DFT results

PBEsol predicts that In2B2N2SbAs in R3m (m/n superlattice, m = 1, n = 1) has a V/N of 15.9 Å³ per atom.